Compound & Symmetry & Theory & Result & experiment \\
\hline
Mg2ZnO3 & I4/mmm, #139 & r2SCAN & energy separation to the next conduction band at the CBM 4.70 eV; smallest energy separation to the next band among states near the valence band maximum 0.46 eV; minimum eigenvalue of the hole effective-mass tensor 0.59 m0; depth of the highest opposite-spin valence state below the valence band maximum 0.00 eV; vertical energy spacing from the valence band edge to the next band below 0.65 eV & - \\
GaVI2Br & Cmcm & r²SCAN+rVV10 & energy separation to the next conduction band at the CBM 0.72 eV; smallest energy separation to the next band among states near the valence band maximum 0.01 eV; minimum eigenvalue of the hole effective-mass tensor 4.95 m0; highest hole effective mass in any crystal direction 8.64 m0; depth of the highest opposite-spin valence state below the valence band maximum 0.00 eV; vertical energy spacing from the valence band edge to the next band below 0.09 eV & - \\
GeSi2O6 & C2, #5 & r²SCAN+rVV10 & energy separation to the next conduction band at the CBM 3.79 eV; smallest energy separation to the next band among states near the valence band maximum 0.09 eV; minimum eigenvalue of the hole effective-mass tensor 3.26 m0; highest hole effective mass in any crystal direction 12.78 m0; depth of the highest opposite-spin valence state below the valence band maximum 0.00 eV; vertical energy spacing from the valence band edge to the next band below 0.31 eV & - \\
LiTiO(AsO4) & P2_1/c, #14 & r²SCAN+rVV10 & energy separation to the next conduction band at the CBM 0.00 eV; smallest energy separation to the next band among states near the valence band maximum 0.00 eV; minimum eigenvalue of the hole effective-mass tensor 1.40 m0; highest hole effective mass in any crystal direction 15.46 m0; depth of the highest opposite-spin valence state below the valence band maximum 0.00 eV; vertical energy spacing from the valence band edge to the next band below 0.12 eV & - \\
CaO & P63/mmc & r2SCAN & energy separation to the next conduction band at the CBM 0.95 eV; smallest energy separation to the next band among states near the valence band maximum 0.00 eV; minimum eigenvalue of the hole effective-mass tensor 1.61 m0; highest hole effective mass in any crystal direction 1.69 m0; depth of the highest opposite-spin valence state below the valence band maximum 0.00 eV; vertical energy spacing from the valence band edge to the next band below 0.00 eV & - \\
SiC & P6cc, #184 & a calculation of effective masses (r²SCAN on HSE06's structure, without spin-orbit coupling) & energy separation to the next conduction band at the CBM 0.60 eV; smallest energy separation to the next band among states near the valence band maximum 0.17 eV; minimum eigenvalue of the hole effective-mass tensor 0.86 m0; highest hole effective mass in any crystal direction 1.18 m0; depth of the highest opposite-spin valence state below the valence band maximum 0.00 eV; vertical energy spacing from the valence band edge to the next band below 0.52 eV & SiC (4H, P63mc): hole mass 1 m_e (density-of-states) \\
wurtzite BeTe & - & r²SCAN+rVV10 & energy separation to the next conduction band at the CBM 1.67 eV; smallest energy separation to the next band among states near the valence band maximum 0.00 eV; minimum eigenvalue of the hole effective-mass tensor 0.52 m0; highest hole effective mass in any crystal direction 0.84 m0; depth of the highest opposite-spin valence state below the valence band maximum 0.00 eV; vertical energy spacing from the valence band edge to the next band below 0.00 eV & - \\
GaCl3 & C2/m, #12 & r2SCAN & energy separation to the next conduction band at the CBM 0.30 eV; smallest energy separation to the next band among states near the valence band maximum 0.00 eV; minimum eigenvalue of the hole effective-mass tensor 2.90 m0; highest hole effective mass in any crystal direction 11.15 m0; depth of the highest opposite-spin valence state below the valence band maximum 0.00 eV; vertical energy spacing from the valence band edge to the next band below 0.10 eV & - \\